First-principles data

At the r2SCAN with HSE06 band edges level, the W interstitial (W_i) in InAl3P4 in P-43m, cubic (ordered alloy, under the most favorable growth conditions for the defect, Δμ_W = -0.09 eV relative to the elemental phase) (remark: a lower state may be missing; an unsure finite-size correction; not checked against measurements) shows a formation energy with Fermi level at valence band top (charge +3) of 2.23 eV.